Task: estimate the r²SCAN result for tetragonal ScPd₃Al₂ in P4/mmm.
Answer: formation energy -0.90 eV per atom

Q: What does r2SCAN+SOC give for BaSn2S3 in P21/m?
A: The spin-orbit-induced spin splitting in the valence band is 0.00 meV, the k-linear spin-splitting coefficient of the valence band is 0.00 eV Å, the spin-splitting energy ΔE (CB) is 0.00 meV and the conduction-band spin-splitting coefficient α is 0.00 eV Å.

Q: What does HSE give for monoclinic FeSn₂F₆ in P2₁/c?
A: The computed Eg (direct) is 3.52 eV and the computed SOC-corrected band gap is 3.49 eV.

Task: estimate the r²SCAN result for monoclinic dialuminum triselenide in Cc.
Answer: average net Bader charge per Al atom 2.22 e and average net Bader charge per Se atom -1.48 e

Q: What does r²SCAN give for rhombohedral SrHgF₆ in R3̄m?
A: The energy above hull (E_hull) is 55 meV per atom, the cohesive energy is 3.14 eV per atom, the theoretical density is 5.92 g/cm³ and the formation energy with SOC is -2.215 eV per atom.

Task: estimate the r²SCAN result for cubic Sc₃AuC in Pm3̄m.
Answer: real permittivity ε′ at 633 nm 6.3 and imaginary part of the dielectric constant at a wavelength of 633 nm 12

Task: estimate the r2SCAN+rVV10 result for orthorhombic PrLuSe₃ in Cmcm.
Answer: splitting of the top two valence bands 0.21 eV

Q: What does r2SCAN+U shifted to the HSE06 gap give for triclinic Mg₂MnVO₆ in P1?
A: The refractive index n (λ → ∞) is 2.46, the high-frequency relative permittivity is 6.05, the index of refraction n for 589 nm light is 3.05, the long-wavelength birefringence is 0.287, the birefringence at 589 nm is 0.825 and the optical absorption edge at 1 μm⁻¹ (direct transitions only) is 1.96 eV.

Task: estimate the r²SCAN result for tetragonal BaPtSn₂Si in I4mm.
Answer: average net Bader charge per Ba atom 1.26 e, average net Bader charge per Pt atom -1.45 e, average net Bader charge per Sn atom 0.19 e and average net Bader charge per Si atom -0.19 e

Task: estimate the r²SCAN result for orthorhombic Mo₃MnB₄ in Pmm2.
Answer: reflectivity (450 nm) 49 %, reflectivity (550 nm) 56 %, reflectivity (633 nm) 57 % and reflectivity (650 nm) 58 %

Task: estimate the r2SCAN+rVV10 result for C10H6Br2Cl2CuF2N2 in P21/c.
Answer: me* (DOS) 17 m₀, effective DOS Nc (T = 300 K) 1.8e+21 per cm³, energy offset of the next same-spin conduction band 0.00 eV, separation between Ec↑ and Ec↓ 1.12 eV, mh* (DOS) 9.2 m₀ and effective DOS Nv (T = 300 K) 7e+20 per cm³

Q: What does r²SCAN give for tetragonal CoNi₂Rh in I4̄m2?
A: The formation energy is -0.01 eV per atom.

Q: What does r²SCAN give for tetragonal LaRhAl₆ in P4/mmm?
A: The lightness in the CIE L*a*b* color space is 79, the CIELAB red-green coordinate a* is 1, the b* coordinate in CIELAB colour space is 1 and the CIELAB chroma C* is 1.

Q: What does r²SCAN give for orthorhombic SrCu₂In₅ in Immm?
A: The 4d-projected local density of states at the Fermi level per eV per strontium atom is 0.27, the 3d-projected local density of states at the Fermi level per eV per copper atom is 0.073, the 5s-projected local density of states at the Fermi level per eV per indium atom is 0.077 and the 5p-projected local density of states at the Fermi level per eV per indium atom is 0.25.

Q: What does r2SCAN+rVV10 give for Ga2CrTe4 in P-3m1?
A: The lightness in the CIE L*a*b* color space is 62, the CIELAB red-green coordinate a* is 1, the b* coordinate in CIELAB colour space is -7 and the CIELAB chroma C* is 7.

Task: estimate the r2SCAN+rVV10 result for orthorhombic TbTeI in Pmmn.
Answer: electron effective mass 0.73 m₀